Calculated properties

formula	space group	case	functional	remark	result
Mg8Cd4Zn3SnS16	I-4m2	-	r2SCANh	-	computed band gap including spin-orbit coupling 1.69 eV; density 3.29 g/cm³; ΔE vs. competing phases 66 meV/atom
Sr8Ta15SbO48	P1	-	r2SCANh	-	computed band gap including spin-orbit coupling 4.70 eV; density 7.58 g/cm³; ΔE vs. competing phases 2 meV/atom
cubic In24Al7SbP32	P-43m	-	HSEsol	-	computed band gap including spin-orbit coupling 0.77 eV; density 4.38 g/cm³; ΔE vs. competing phases 38 meV/atom
monoclinic Zr8Mo15O60(SeO4)	Cm	-	HSE06	-	computed band gap including spin-orbit coupling 4.55 eV
monoclinic Pt8(SO4)7(SeO4)	C2	-	HSE06	-	computed band gap including spin-orbit coupling 3.58 eV; density 5.39 g/cm³; ΔE vs. competing phases 35 meV/atom
triclinic Pt7Ge(SO4)8	P-1	-	HSEsol	-	computed band gap including spin-orbit coupling 2.93 eV; density 5.15 g/cm³; ΔE vs. competing phases 67 meV/atom
monoclinic Co7GeB16O32	C2	-	r2SCAN+U	-	computed band gap including spin-orbit coupling 2.08 eV
cubic PbMg12Cd3Te16	I-43m	-	HSEsol	-	computed band gap including spin-orbit coupling 2.09 eV; density 4.40 g/cm³; ΔE vs. competing phases 27 meV/atom
triclinic ordered MgTa0.0625Nb1.9375O6	P1	-	HSE06	-	computed band gap including spin-orbit coupling 5.20 eV
tetragonal ordered Cs0.125Rb0.875Na2SbSe4	I-42m	-	HSEsol	-	computed band gap including spin-orbit coupling 2.51 eV; density 3.78 g/cm³; ΔE vs. competing phases 0 meV/atom
monoclinic Cu4Al4MoO4(SO4)7	Cm	-	r2SCANh	-	computed band gap including spin-orbit coupling 2.76 eV; density 3.22 g/cm³; ΔE vs. competing phases 46 meV/atom
cubic BaMg12Cd3Te16	I-43m	-	HSEsol	-	computed band gap including spin-orbit coupling 2.55 eV; density 4.24 g/cm³; ΔE vs. competing phases 40 meV/atom
tetragonal ordered Mg0.1875Cd0.0625Zn0.75Te	I-4m2	-	HSEsol	-	computed band gap including spin-orbit coupling 1.97 eV; density 5.35 g/cm³; ΔE vs. competing phases 10 meV/atom
rhombohedral LiTlZn14Ti16O48	R3	-	HSEsol	-	computed band gap including spin-orbit coupling 4.36 eV; density 5.51 g/cm³; ΔE vs. competing phases 46 meV/atom
trigonal HgGeB4C16N16	P-3m1	-	HSE06+D3	-	computed band gap including spin-orbit coupling 5.16 eV; density 1.95 g/cm³; ΔE vs. competing phases 715 meV/atom
monoclinic La12Bi3NbO28	C2/m	-	r2SCANh	-	computed band gap including spin-orbit coupling 3.01 eV; density 6.82 g/cm³; ΔE vs. competing phases 3 meV/atom
orthorhombic ordered Ba0.125Ca0.875Ti2O5	Fmm2	-	r2SCANh	-	computed band gap including spin-orbit coupling 4.51 eV; density 3.65 g/cm³; ΔE vs. competing phases 31 meV/atom
chalcopyrite BeGeAs2	-	temperature: 300, carriers: electrons, doping: 19	r2SCAN's bands with HSE06's correction to the gap (with spin-orbit coupling)	-	computed band gap including spin-orbit coupling 1.20 eV
Sn16TeS31	R3m	-	r2SCANh	-	computed band gap including spin-orbit coupling 1.63 eV; density 4.39 g/cm³; ΔE vs. competing phases 11 meV/atom
tetragonal ZrZn8Ge3Si4P16	I-4	-	r2SCANh	-	computed band gap including spin-orbit coupling 1.91 eV; density 3.78 g/cm³; ΔE vs. competing phases 58 meV/atom
monoclinic ZrGe7Si16S48	C2	-	r2SCANh	-	computed band gap including spin-orbit coupling 2.73 eV; density 2.60 g/cm³; ΔE vs. competing phases 82 meV/atom
tetragonal ordered Ag2Ga0.875Al0.125BS4	I-4	-	r2SCANh	-	computed band gap including spin-orbit coupling 2.84 eV; density 4.65 g/cm³; ΔE vs. competing phases 23 meV/atom
monoclinic Pb16Ti7GeO32	Cm	-	r2SCANh	-	computed band gap including spin-orbit coupling 3.43 eV; density 7.07 g/cm³; ΔE vs. competing phases 102 meV/atom
monoclinic ordered PbZr0.75Ti0.25O3	Pm	-	HSE06	-	computed band gap including spin-orbit coupling 3.66 eV
monoclinic PbZn11Mo12O48	C2	-	HSE06	-	computed band gap including spin-orbit coupling 3.59 eV; density 5.22 g/cm³; ΔE vs. competing phases 59 meV/atom
monoclinic In24TaAs7O56	C2	-	HSE06	-	computed band gap including spin-orbit coupling 2.63 eV
monoclinic Ba5CdTa36O96	C2	-	HSE06	-	computed band gap including spin-orbit coupling 3.80 eV
cubic ordered In0.875Al0.125Sb	F-43m	-	HSE06+D3	-	computed band gap including spin-orbit coupling 0.59 eV; density 5.74 g/cm³; ΔE vs. competing phases 8 meV/atom
orthorhombic SrMg15Se8S8	Fmm2	-	r2SCANh	-	computed band gap including spin-orbit coupling 3.79 eV; density 2.77 g/cm³; ΔE vs. competing phases 64 meV/atom
Zn16GeSi15As16P16	C2	-	r2SCANh	-	computed band gap including spin-orbit coupling 1.84 eV; density 4.16 g/cm³; ΔE vs. competing phases 10 meV/atom
Mg24CdZn7S32	P-43m	-	r2SCANh	-	computed band gap including spin-orbit coupling 4.13 eV; density 2.57 g/cm³; ΔE vs. competing phases 34 meV/atom
Pr15YI16O80	C2	-	HSE06	4f levels left out	computed band gap including spin-orbit coupling 3.15 eV